Calculated properties

We ran r2SCAN meta-GGA on a N–Sb defect pair (NGe–SbGe) in α-Ge (expt. lattice, Q = 0) (remark: such values missed their lab check; one k-point can split like atoms by about 0.3 eV) and found that its initial-state Ge 2p binding-energy shift from the perfect crystal (mean over 3 atoms 2.5 Å from the defect's centre) is 0.46 eV, its initial-state Ge 2p binding-energy shift from the perfect crystal (mean over 3 atoms 3.6 Å from the defect's centre) is -0.05 eV, its initial-state Ge 2p binding-energy shift from the perfect crystal (mean over 6 atoms 3.9 Å from the defect's centre) is 0.13 eV and its initial-state Ge 2p binding-energy shift from the perfect crystal (mean over 3 atoms 4.6 Å from the defect's centre) is -0.13 eV.